Computed values

r2SCAN+rVV10 predicts that the removal of one surface atom as IrH(g) on H-adsorbed Ir(111) (θ = 15.7 H/nm², initially adsorbate-free surface) (0.76 nm² cell) (remark: not checked against measurements; an upper bound) has a removal energy (at the easiest site found, with any ligands taken from the surface) of 7.50 eV. RPBE//r2SCAN+rVV10 predicts that the ligand transfer F* + Al(CH3)3 → CH3* + AlF(CH3)2, which hands CH3 to a top Al atom (originally bonded to 5 F) on fivefold-coordinated site on the α-AlF₃ (011̄2) surface (1.92 nm² cell) (remark: not checked against measurements) has an adsorption energy before reaction (negative if bound) of -0.65 eV and a reaction energy (from the separated reactants to the separated products) of 0.78 eV.